Compound, Case, Functional, Remark, Result
In-Ga-O in the amorphous phase (In:Ga at. ratio 2:1), "O atom (of a hydroxyl; neighbours In at 2.19 Å (which has 6 O), In at 2.23 Å (6 O), In at 2.40 Å (5 O); H at 0.980 Å; 0.98 Å from the defect) at interstitial H (charge +1; as a hydroxyl; nearest metals In at 2.6 Å, In at 2.6 Å, In at 2.9 Å, In at 3.2 Å and Ga at 3.4 Å)", HSE06 ΔSCF on r2SCAN geometries, "a learned potential made the glass; without the cell's charged background, about 0.2 eV higher per unit of positive charge", O 1s binding energy relative to the average for oxygen in the defect-free film 1.69 eV
amorphous HfO2 on single-layer MoS2, O atom (bonded to 3 Hf at 1.98 to 2.23 Å; 1.4 Å from the defect's centre; 4.5 Å into the amorphous HfO2 from the interface) at interstitial H (charge +1; 3.7 Å into the amorphous HfO2 from the interface) in a stack, HSE06 ΔSCF on HSE06+D3(BJ) geometries, atoms' shifts narrowly missed their lab check; one small model of the interface, "E_B(O 1s, with defect) − E_B(O 1s, same atom without defect) 0.58 eV"